First-principles data

Task: estimate the HSE result for Cd8Se3Te5 (space group Cm).
Answer: computed max. energy gap near E_F 1.352 eV and computed HOMO-LUMO energy gap ΔE_HL 1.352 eV